Computed values

Within r²SCANh, CdSeO3 [Pnma, No. 62] is found to have a calculated band gap of 4.59 eV.
CoNaSbO4 [Imma, No. 74] was studied in r²SCAN+U, where its largest atomic moment equals 2.52 μB, its magnetisation equals 0.00 T and its lead of parallel spins over the best other order equals -8 meV per magnetic atom.
SnSO3 [R-3, No. 148] was studied in r²SCANh, where its volume equals 19.8 Å³ per atom.
MnZn2PI3 [Pmm2, No. 25] was studied in r²SCAN, where its largest atomic moment equals 4.14 μB, its magnetisation equals 0.00 T and its lead of parallel spins over the best other order equals -69 meV per magnetic atom.
Within HSE, Zr3O5Te [Pmmn] is found to have a calculated least direct gap of 1.73 eV.
CoSbSe2S [Pnma] was studied in r²SCAN+rVV10, where its density equals 5.99 g/cm³, its energy above competing phases equals 54 meV/atom and its cohesive energy equals 3.59 eV/atom.
Within r²SCAN+D4, AlOI [Pca2_1, No. 29] is found to have a volume of 22.8 Å³ per atom.
Within a fit to the RPA's screening (on r²SCAN's bands), CaHSI [P6_3mc, No. 186] is found to have an inverse range of the screening of 1.19 Å⁻¹.
SnMnNa2S4 [I-4, No. 82] was studied in HSE, where its calculated least direct gap equals 2.92 eV. Experimentally, NaSn0.5Mn0.5S2 (alloy, trigonal, R-3m) has a band gap of 0.7 eV.
BiBa2O3I [P2/m, No. 10] was studied in r²SCAN+rVV10, where its volume equals 26.9 Å³ per atom.
Within HSE, KF·2H2O [Pmc2_1, No. 26] is found to have a calculated least direct gap of 7.48 eV.
NaVWO6 [Cm] was studied in r²SCAN, where its volume equals 12.8 Å³ per atom.
Within r²SCAN+U, TiBeNaCl7 [C2/m, No. 12] is found to have a net moment of 0.00 μB per atom.
Within r²SCAN, CuCsSe4 [P-1, No. 2] is found to have an energy of formation of -0.51 eV per atom.
Within r²SCAN+rVV10, AlFeBaSe4 [P1, No. 1] is found to have a net moment of 0.00 μB per atom.
Within r²SCAN, LiTlF2 [P4/nmm] is found to have a net moment of 0.00 μB per atom.
KTaSe3 [P21/c] was studied in r²SCAN, where its volume equals 28.7 Å³ per atom.
OsCaBa2O6 [Fm-3m, No. 225] was studied in r²SCAN, where its bulk modulus equals 125 GPa.
Within GGA-PBE, PaLiO3 [I4_1/amd, No. 141] is found to have a net moment of 0.00 μB per atom.
Within GGA-PBE, ordered Ta0.5Nb0.5Bi [P2_1/m, No. 11] is found to have an energy of formation of 0.06 eV per atom.
Within GGA-PBE, YNiB [P63/mmc] is found to have a volume of 14.8 Å³ per atom.
Within r²SCAN+rVV10, Cu4NaAs2 [R-3m, No. 166] is found to have a shear modulus of 23.3 GPa and a Young's modulus of 63 GPa.
Within r²SCAN+rVV10, PbSrO2 [Cm, No. 8] is found to have a net moment of 0.00 μB per atom.
TlBiCdTe3 [R3m] was studied in r²SCAN+rVV10, where its shear modulus equals 12 GPa and its Young's modulus equals 33 GPa.
FeSbO4 [I4_1md, No. 109] (double counting: following, kelvin: 600) was studied in PBEsol+DMFT at 600 K, where its magnetic ions' share of the states at the poorer edge of the gap by DMFT, taken as 0 if there is no gap or a wide band sets it equals 0.0 %.
Within HSE06+D3, matlockite-type CaIF is found to have a volume of 22.9 Å³ per atom.
V2LiO2F [I4/mmm, No. 139] was studied in r²SCAN+rVV10, where its volume equals 9.4 Å³ per atom.
AlLiK2H6 [Fm-3m, No. 225] was studied in r²SCAN, where its volume equals 11.8 Å³ per atom.
CoCuLaSrO5 [Pmm2, No. 25] was studied in r²SCAN linear response, where its magnon bandwidth by linear response equals 582 meV, its Curie-Weiss temperature by linear response equals -697 K and its magnon speed by linear response equals 73.9 km/s.
Within r²SCANh, FeNa4O4 [C2/c, No. 15] is found to have a calculated band gap of 1.55 eV.
Within r²SCAN, Co2LaKO6 [C2/c, No. 15] is found to have a largest atomic moment of 2.76 μB, a magnetisation of 0.00 T and a lead of parallel spins over the best other order of -367 meV per magnetic atom.
HfMgBi2O6 [R3, No. 146] was studied in HSE, where its calculated band gap equals 4.24 eV.